Formula & Symmetry & Case & Method & ΔE_f [eV atom⁻¹] \\
\hline
Ta₃Au₂ & I4/mmm, #139 & spin-paired calculation & DFT-r2SCAN & -0.17 \\
Mn₄IrGa & Amm2, #38 & - & DFT-r2SCAN & -0.32 \\
Mg3RuO5 & P21/m & - & DFT-r2SCAN & -2.34 \\
Cu₃NbTe₄ & P3m1, #156 & - & r2SCAN+rVV10 & -0.09 \\